HSE06 predicts that the thallium cadmium niobium oxide Tl4CdNb2O8 in P-1, no. 2 has a net moment of 0.0 μB per atom.